Computed values

| Formula | Space group | System | Theory | Remark | Result |
|---|---|---|---|---|---|
| AcAlO₃ | Pm-3m, no. 221 | temperature: 300 | Boltzmann equation in the hybrid HSE06 | - | Tr(κ_ph)/3 at 300 K at the HSE06 level 15.1 W/(m K); smallest eigenvalue of κ_lat (HSE06, phonon BTE, T = 300 K) 15.09 W/(m K); lattice thermal conductivity anisotropy ratio κ_max/κ_min at 300 K (BTE, HSE06) 1.00; mean ratio of phonon linewidth to phonon frequency at 300 K from the Boltzmann equation with HSE06 force constants 1.57 %; κ_C/(κ_P + κ_C) at 300 K (phonon BTE, HSE06) 2.84 % |
| RbCoMnO₄ | P2₁/m, no. 11 | temperature: 300 | Boltzmann equation in PET-OMat, on a structure that the potential relaxed and DFT didn't | - | mean lattice thermal conductivity κ_L at 300 K (BTE, machine learning potential) 16.66 W/(m K); largest principal value of the lattice thermal conductivity tensor at 300 K (machine learning interatomic potential, phonon BTE) 25.37 W/(m K); MLIP-BTE phonon thermal conductivity at 300 K, minimised over all directions 1.43 W/(m K); κ_L anisotropy (max/min) at 300 K from the phonon BTE with an ML potential 17.76; average isotopically pure lattice thermal conductivity at 300 K (BTE, machine-learning potential) 16.69 W/(m K); mean frequency-normalised phonon linewidth at 300 K from MLIP-based Boltzmann transport 2.50 % |
| Tc₄Os₂CN | P-6m2, no. 187 | - | DFT-r2SCAN | - | formation energy per atom -0.12 eV/atom |
| CoCu₃Al₆ | P-3m1, no. 164 | - | DFT-r2SCAN | - | magnetic moment 0.00 μB per atom |
| Bi₂AsTe₂SI₃ | P3m1, no. 156 | - | rev-vdW-DF2 | - | calculated density 6.26 g/cm^3; E_hull (compound itself excluded from the hull) 26 meV atom⁻¹ |
| Sc₂GeS₅ | P-1, no. 2 | - | DFT-r2SCAN | - | formation energy per atom -1.46 eV/atom |
| ordered SnTe₀.₅Se₀.₅ | P2₁/c, no. 14 | temperature: 600, bands: hse06, carriers: electrons, doping: 19 | r2SCAN's bands fitted to HSE06's (with spin-orbit coupling) | - | E_g of the adopted band structure in HSE06 with spin-orbit interaction 0.77 eV |
| LaMg₂TaN₄ | P3₁21, no. 152 | - | DFT-PBEsol | - | average volume per atom 14.5 Å^3/atom |
| Zn₂SnAs₂Se(001) surface | I-4m2, no. 119 | - | DFT-r2SCAN | may be polar | γ_surf 1.52 J/m² |
| HfTi₃Nb₂Mo₂(10-17) surface | R3m, no. 160 | - | DFT-r2SCAN | - | γ_surf 2.27 J/m² |
| AgNbO3 | R3c | (11-20) surface | DFT-r2SCAN | - | γ_surf 0.78 J/m² |
| Pt2Ga3Ge | Pnma | - | DFT-r2SCAN | - | formation energy per atom -0.56 eV/atom |